{"formula": "antiperovskite Nd3InN", "sg": "Pm-3m", "xc": "DFT (r2SCAN)", "reflectance at 450 nm [%]": 51, "reflectance at 550 nm [%]": 56, "reflectance at 633 nm [%]": 60, "reflectance at 650 nm [%]": 58}
{"formula": "RbPuBr5", "sg": "C2/c, #15", "xc": "r2SCAN+rVV10", "Pu–Br nearest-neighbor distance [Å]": 2.69, "Rb–Br nearest-neighbor distance [Å]": 3.41}
{"formula": "Sr3In4Bi4", "sg": "Immm, #71", "xc": "r2SCAN+rVV10", "ΔEf [eV atom⁻¹]": -0.6}
{"formula": "K2O2", "sg": "Cmce, #64", "xc": "hybrid DFT (HSE06)", "theoretical band gap [eV]": 4.1}
{"formula": "Sr2MgNiIn6", "sg": "P-3m1, #164", "xc": "DFT (r2SCAN)", "imaginary part of the dielectric constant due to interband transitions at 3 eV": 13, "imaginary part of the dielectric constant due to interband transitions at 5 eV": 4.2}
{"formula": "MoCr2Pt8", "sg": "C2/m, #12", "xc": "DFT (r2SCAN)", "total DOS at the Fermi energy calculated with SOC [per eV per atom]": 0.83}
{"formula": "RbCaH2F", "sg": "P4/mmm, #123", "xc": "hybrid DFT (HSE06)", "theoretical band gap [eV]": 4.2}
{"formula": "RuSn4", "sg": "I4/mmm", "xc": "DFT (r2SCAN)", "total DOS at the Fermi energy calculated with SOC [per eV per atom]": 0.45}
{"formula": "Sr3In7Ga2", "sg": "Cmmm, #65", "xc": "DFT (r2SCAN)", "intraband plasma frequency [eV]": 4.19, "Fermi velocity vF (rms) [×10⁵ m/s]": 6.67, "resistivity–mean free path product (ρλ) [×10⁻¹⁶ Ω m²]": 20.0, "minimum unscreened plasma frequency [eV]": 3.29, "plasma frequency along the direction where it is highest [eV]": 4.59, "ρ × λ (best axis) [×10⁻¹⁶ Ω m²]": 16.5}
{"formula": "Y5Co2Ga", "sg": "I4/mcm", "xc": "DFT (r2SCAN)", "maximum sphere-projected spin moment [Bohr magnetons]": 1.34, "energy of the most stable non-altermagnetic spin configuration with respect to the most stable altermagnetic one [meV per magnetic atom]": -54}
{"formula": "Fe2Co2NiIrAl2", "sg": "P-4m2, #115", "xc": "DFT (r2SCAN)", "CIELAB lightness": 79, "CIELAB red-green coordinate a*": -2, "yellowness (b*)": -3, "chroma C*": 4}
{"formula": "Sr2Ag12In5", "sg": "R-3m", "xc": "DFT (r2SCAN)", "reflectance at 450 nm [%]": 62, "reflectance at 550 nm [%]": 75, "reflectance at 633 nm [%]": 80, "reflectance at 650 nm [%]": 80}
{"formula": "Sr2MnMoN4", "sg": "Pmmn, #59", "xc": "r2SCAN shifted to the HSE06 gap", "na(589 nm)": 2.81, "b-axis refractive index at 589 nm": 3.05, "refractive index along the c axis at 589 nm": 2.69}
{"formula": "6H-Ba3InRu2O9", "xc": "r2SCAN shifted to the HSE06 gap", "theoretical E_onset − Eg [eV]": 0.25, "threshold energy for direct absorption of 10 per micrometer [eV]": 1.86, "direct absorption coefficient at 589 nm [per μm]": 4.7, "ideal solar cell efficiency for a 0.5 μm thick absorber with direct absorption only [%]": 24.4}
{"formula": "K2MgPu2Se6", "sg": "C2/m, #12", "xc": "r2SCAN+rVV10 shifted to the HSE06 gap", "principal index of refraction at λ = 589 nm with vibration direction 4° from c": 2.31, "b-axis refractive index at 589 nm": 2.71, "principal refractive index at 589 nm (axis close to the bc-plane normal)": 2.78}
{"formula": "C4H10Cl2N6O4Zn", "sg": "P21/c", "xc": "hybrid DFT (HSE06)", "theoretical band gap [eV]": 6.1}
{"formula": "La8Ge3Sb3", "sg": "C2, #5", "case": "121Sb Mössbauer resonance", "xc": "r2SCAN+rVV10", "average isomer shift relative to InSb [mm/s]": 1.22}
{"formula": "Hf3AuC", "sg": "Cmcm, #63", "xc": "DFT (r2SCAN)", "spectral width of the indefinite-permittivity range [eV]": 0.00, "average imaginary part of the interband relative permittivity (800–2500 nm)": 32}
{"formula": "Y6CN2S3", "sg": "C2/m, #12", "xc": "DFT (r2SCAN)", "ΔEf [eV atom⁻¹]": -1.9}
{"formula": "Sr2Ca2Mn3TiO12", "sg": "Pm, #6", "xc": "r2SCAN+U", "separation of the two highest valence bands in the VBM spin channel [eV]": 0.00}
{"formula": "C14H10Cl2N2O", "sg": "P-1", "xc": "r2SCAN+rVV10", "hole effective mass at 21° from [101] [m0]": 6.5, "effective mass of holes at 21° to the a-axis [m0]": 11, "hole effective mass at 14° from the normal to the ac plane [m0]": 31}
{"formula": "Al8C3N4", "sg": "R-3m, #166", "xc": "DFT (r2SCAN)", "stiffness matrix element C11 [GPa]": 342, "stiffness matrix element C12 [GPa]": 139, "stiffness matrix element C13 [GPa]": 71.7, "stiffness matrix element C33 [GPa]": 409, "stiffness matrix element C44 [GPa]": 107, "stiffness matrix element C14 [GPa]": -5.9}
{"formula": "Ba3Au4In7", "sg": "C2/m, #12", "xc": "DFT (r2SCAN)", "intraband plasma frequency [eV]": 3.30, "Fermi velocity vF (rms) [×10⁵ m/s]": 4.45, "resistivity–mean free path product (ρλ) [×10⁻¹⁶ Ω m²]": 23.5, "minimum unscreened plasma frequency [eV]": 2.71, "plasma frequency along the direction where it is highest [eV]": 3.70, "ρ × λ (best axis) [×10⁻¹⁶ Ω m²]": 19.6}
{"formula": "Tl2GaAlS4", "sg": "I-4, #82", "xc": "r2SCAN+rVV10", "ΔEf [eV atom⁻¹]": -0.8}